Simulation summary

monoclinic Li16CuFe8B7O32 (C2) was studied in HSE06 hybrid DFT, where its ΔHf equals -2.07 eV/atom.

rhombohedral BSe (R-3m) was studied in r2SCAN meta-GGA, where its ΔHf equals -0.22 eV/atom.

orthorhombic CaPdCu (Pnma) was studied in r²SCAN+rVV10, where its ΔHf equals -0.39 eV/atom.

Within r2SCAN meta-GGA, orthorhombic Sc2Rh5Si (Cmmm) is found to have a ΔHf of -0.91 eV/atom.

Li2SrGeS4 (I-42m) was studied in r2SCAN meta-GGA, where its ΔHf equals -1.44 eV/atom.

monoclinic Cr2Te4O11 (P2_1/c) was studied in r²SCAN+U, where its ΔHf equals -1.52 eV/atom.

Within r2SCAN meta-GGA, Zr2SnC MAX phase is found to have a ΔHf of -0.88 eV/atom.

Within r²SCAN+rVV10, tetragonal K3VSe4 (I-42m) is found to have a ΔHf of -1.08 eV/atom.

Within r²SCANh, rhombohedral LuSc15W16N48 (R3) is found to have a ΔHf of -1.09 eV/atom.

Within r²SCAN+rVV10, monoclinic HgC3NH10I3 (P2_1/c) is found to have a ΔHf of -0.27 eV/atom.

Within r2SCAN meta-GGA, hexagonal Hf2NbMn3 (P6_3/mmc) is found to have a ΔHf of -0.12 eV/atom.

tetragonal K2MgCl4 (I4/mmm) was studied in r2SCAN meta-GGA, where its ΔHf equals -2.22 eV/atom.

Within r2SCAN meta-GGA, triclinic Bi8In4Nb3ReO28 (P1) is found to have a ΔHf of -1.86 eV/atom.

Within r2SCAN meta-GGA, orthorhombic NaNi5As3 (Cmcm) is found to have a ΔHf of -0.36 eV/atom.

Within r2SCAN meta-GGA, tetragonal LiNb8O10 (I4_1/amd) is found to have a ΔHf of -2.30 eV/atom.

Within r2SCAN meta-GGA, WC-type VN (P-6m2) is found to have a ΔHf of -1.36 eV/atom. In experiments on VN (Fm-3m), the formation enthalpy is -217.5 kJ/mol (298 K).